We ran optB88-vdW on wurtzite SiGe (space group P63mc) and found that its formation energy is 0.0 eV/atom.
We ran PBE+D3(BJ) on SbVAs₂Cl₂ (space group P3m1, trigonal) and found that its formation energy is -0.2 eV/atom.
We ran DFT (r2SCAN) on ZnSiSb₂ (space group P4/mmm, tetragonal) (remark: doubtful: it includes the strain energy of another functional's geometry) and found that its formation energy is 0.5 eV/atom.
We ran revPBE on Ag₂YInS₄ (space group I-4, tetragonal) and found that its formation energy is -0.8 eV/atom.